{"formula": "trigonal AuBi2Pd", "sg": "P-3m1", "case": "2 GPa", "xc": "DFT (PBEsol)", "θ_D^el [K]": 164.5}
{"formula": "rhombohedral Ag3As2Na3", "sg": "R-3m", "xc": "DFT (PBEsol)", "θ_D^el [K]": 194.5}
{"formula": "tetragonal Be2SSe4Zn3", "sg": "I-4m2", "xc": "optPBE-vdW", "θ_D^el [K]": 331.8}
{"formula": "tetragonal As2CsMg4P", "sg": "P4/mmm", "xc": "AM05", "θ_D^el [K]": 282.9}
{"formula": "monoclinic C4H4Br2HgN2", "sg": "C2/c", "xc": "HSE06+D3(BJ)", "θ_D^el [K]": 141.1}
{"formula": "GaB3N3As", "sg": "P3m1", "xc": "DFT (r2SCAN)", "θ_D^el [K]": 735.5}
{"formula": "MgCd2HgTe4", "sg": "P3m1", "xc": "DFT (r2SCAN)", "θ_D^el [K]": 157.7}
{"formula": "orthorhombic Hf2Ru6Sc3Ta", "sg": "Cmmm", "xc": "DFT (r2SCAN)", "θ_D^el [K]": 394.7}
{"formula": "ScGeTaO6", "sg": "P42nm", "xc": "DFT (PBEsol)", "θ_D^el [K]": 599.8}
{"formula": "orthorhombic Br3Cs2Tl", "sg": "Immm", "xc": "DFT (PBEsol)", "θ_D^el [K]": 109.9}
{"formula": "orthorhombic HfSi4Ti2W", "sg": "Pmm2", "xc": "DFT (r2SCAN)", "θ_D^el [K]": 415.5}
{"formula": "monoclinic In2S3Se3Zr2", "sg": "Pm", "xc": "DFT (r2SCAN)", "θ_D^el [K]": 216.8}
{"formula": "orthorhombic Cu5Rh", "sg": "Cmmm", "xc": "DFT (r2SCAN)", "θ_D^el [K]": 341.6}
{"formula": "WMoIr2Ru4", "sg": "Amm2", "xc": "DFT (r2SCAN)", "θ_D^el [K]": 494.9}
{"formula": "orthorhombic Al6Ir5", "sg": "Immm", "xc": "DFT (PBEsol)", "θ_D^el [K]": 417.0}
{"formula": "orthorhombic Al4AsNP2", "sg": "Pmm2", "xc": "PET-MAD-S 1.6 (machine-learned potential)", "θ_D^el [K]": 557.4}
{"formula": "hexagonal Ag2Nb", "sg": "P6/mmm", "case": "at the lattice parameters of NbCu2", "xc": "hybrid DFT (HSE06)", "θ_D^el [K]": 487.5}
{"formula": "Sn3Ge2Si7", "sg": "Cm", "xc": "PET-OMat-S (machine-learned potential)", "θ_D^el [K]": 351.6}
{"formula": "orthorhombic AsGaIn2P2", "sg": "Immm", "xc": "DFT (PBEsol)", "θ_D^el [K]": 287.7}
{"formula": "tetragonal ordered Ge0.9Si0.1", "sg": "I-4", "xc": "GFN1-xTB (tight binding)", "θ_D^el [K]": 309.8}
{"formula": "hexagonal SeZr", "sg": "P63/mmc", "xc": "SOGGA", "θ_D^el [K]": 420.4}
{"formula": "orthorhombic Pd3Ta", "sg": "Pmmn", "case": "at the lattice parameters of TaNi3", "xc": "DFT (r2SCAN)", "θ_D^el [K]": 481.9}
{"formula": "tetragonal P4Pt4Zr3", "sg": "I-42m", "xc": "DFT (PBEsol)", "θ_D^el [K]": 258.0}
{"formula": "orthorhombic zirconium(IV) nitride (Zr3N4)", "sg": "Pnma", "xc": "DFT (r2SCAN)", "θ_D^el [K]": 563.0}